The (001) surface of RuCoSi2 (P21) (9.1 Å film) was studied in GGA-PBEsol, where its electron work function equals 4.6 eV.